crystal  system  functional  remark  result
Ni at the Cu(001)/TiN(001) coincidence interface  one solute atom per 0.83 nm², with TiN strained 1.5% and 1.5% to fit a 13:9 surface-cell match at 33.7° rotation  r2SCAN meta-GGA  not checked against measurements; an idealized interface, with no sites tried inside the TiN  free-surface segregation energy of a solute from a substitutional site in bulk Cu to the Cu fracture surface (negative if bound) 0.26 eV
baddeleyite (ZrO2)  carbon substitutional on oxygen neighboring a titanium substitutional on zirconium, charge +2, on the O site with 3 Zr at 2.05 to 2.16 Å, atom: O with 1 C at 1.49 Å, 2 Zr at 2.21 to 2.22 Å and 1 Ti at 2.34 Å, 1.5 Å from the defect  r2SCAN ΔSCF  such values missed their lab check  oxygen 1s core-electron binding energy minus its value at the same site in the defect-free lattice 1.74 eV; O 1s core-level binding energy shift relative to the average over O sites in the perfect crystal 1.52 eV; initial-state component of the oxygen 1s XPS chemical shift, referenced to the same crystallographic site in the defect-free host 1.77 eV; ΔEB(O 1s) due to final-state effects (vs. the same site in the pristine host) -0.03 eV